DFT-r2SCAN run on Ga6SbAs5 [P31m] finished: hole eff. mass (directional harmonic avg.) = 0.118 mₑ
DFT-r2SCAN run on Ga2V3TaC2 [P3m1], point defect Fe_V (site 1 of 3), 16.7% Fe-doped finished: density of electronic states g(E) within roughly 0.4 eV on either side of the Fermi level = 0.480 states/eV per atom, spin polarization near the Fermi level = -13.36 %, largest atomic spin magnetic moment = 2.046 μB
BEEF-vdW run on Co5Rh4 [I4/mmm], point defect Fe_Co (next to 8 Co and 4 Rh), on 1 of 15 sublattice sites finished: density of electronic states g(E) within roughly 0.4 eV on either side of the Fermi level = 1.430 states/eV per atom, spin polarization near the Fermi level = -26.51 %, total spin moment per cell = 33.81 μB, largest atomic spin magnetic moment = 2.719 μB
DFT-PBEsol run on CoRu7 [P-6m2], point defect Fe_Ru (site 4 of 4), 3.57% Fe-doped finished: spin polarization near the Fermi level = -1.08 %, largest atomic spin magnetic moment = 1.532 μB
DFT-PBEsol run on WO3 [P-421m], Pd substituting for W, 1 in 8 (remark: doubtful: the moment doesn't fit the electron count, so bands are partly filled on this k-mesh) finished: calculated largest energy gap near the Fermi level = 0.901 eV, calculated occupied-unoccupied gap = 0.000 eV; vs lab value: WO3 (P21/c): band gap 2.7 eV (n-type)
HSE12 run on MoTe2 [P-6m2], sheet, 4 layers finished: calculated bandgap energy = 1.60 eV; vs lab value: MoTe2 (phase not stated): optical gap 1.1 eV (monolayer, direct gap)
rev-vdW-DF2+U run on Al5GaIn2As8 [Pm], point defect Zn_Al (site 5 of 5), on 1 of 10 sublattice sites finished: calculated largest energy gap near the Fermi level = 0.724 eV, calculated occupied-unoccupied gap = 0.000 eV
optPBE-vdW run on Au [R-3m], (0001) surface, 7.1 Å film finished: surface energy γ = 0.85 J/m2; vs lab value: Au (fcc, Fm-3m): mean surface energy 1.4 J/m²
DFT-r2SCAN run on SnAg2Se3 [Cmc21] finished: average volume per atom = 27.9 A^3/atom
DFT-HSE06 run on BiSnCuTe3 [P21/m], (010) surface, 8.5 Å slab finished: CBM depth below vacuum = 3.83 eV
DD-r²SCANH run on RhYH6 [R-3m], point defect Er_Y, on 1 of 4 sublattice sites (remark: doubtful) finished: calculated largest energy gap near the Fermi level = 1.970 eV
DFT-HSE06 run on Mg4SeTe3 [R3m], point defect Br_Se, on 1 of 4 sublattice sites (remark: doubtful) finished: calculated largest energy gap near the Fermi level = 2.485 eV, total spin moment per cell = 0.000 μB, largest atomic spin magnetic moment = 0.000 μB